Simulation summary

Compound, Space group, Case, Theory, Remark, Result
HfMo2CrN4, Pm, "neutral chromium on the hafnium site (site 2 of 2), 32-atom cell", DFT (PBEsol), -, D(E) averaged from about 0.4 eV below to about 0.4 eV above EF 0.424 states/eV per atom; spin polarisation near the Fermi level 2.29 %; total magnetic moment per cell 0.259 Bohr magnetons; maximum spin magnetic moment on a single atom 1.751 Bohr magnetons
ordered Hf0.75Zr0.25Ru, Pmmm, "neutral hafnium vacancy defect (site 2 of 2), 32-atom cell", HSE06 hybrid DFT, -, D(E) averaged from about 0.4 eV below to about 0.4 eV above EF 0.218 states/eV per atom
Zr2Pd9Al, P4/mmm, -, HSE06 hybrid DFT, -, D(E) averaged from about 0.4 eV below to about 0.4 eV above EF 0.170 states/eV per atom
Pt6AuCu5, Immm, -, DFT (PBEsol), -, "D(E) averaged from about 0.4 eV below to about 0.4 eV above EF 1.053 states/eV per atom; shear modulus (VRH average) 61.80 GPa; Hill Young's modulus EH 169.9 GPa; Poisson's ratio from the Hill-averaged bulk and shear moduli 0.375; polycrystalline longitudinal sound velocity 4.261 km s⁻¹; speed of sound (shear waves, polycrystal) 1.908 km s⁻¹"
Fe3As, Pm-3n, "Si substituting for As, 1 in 8", SCAN+rVV10, -, D(E) averaged from about 0.4 eV below to about 0.4 eV above EF 0.491 states/eV per atom; spin polarisation near the Fermi level -51.06 %; maximum spin magnetic moment on a single atom 2.560 Bohr magnetons
TiTaWRu, P4mm, "hafnium replacing titanium, 1 in 8", optB86b-vdW, -, D(E) averaged from about 0.4 eV below to about 0.4 eV above EF 0.587 states/eV per atom
Ta3Ni, Pm-3n, -, HSE12s, -, D(E) averaged from about 0.4 eV below to about 0.4 eV above EF 0.774 states/eV per atom
NbW3SSe7, Pm, "neutral W vacancy (site 1 of 3), 24-atom cell", rMS-RPBEl, "doubtful: the cell, or its vacuum, may be too small for this result", D(E) averaged from about 0.4 eV below to about 0.4 eV above EF 0.173 states/eV per atom